Within PBEsol, In2MnTiTe4 (I-42m, No. 121) is found to have a V/N of 29 Å³ per atom.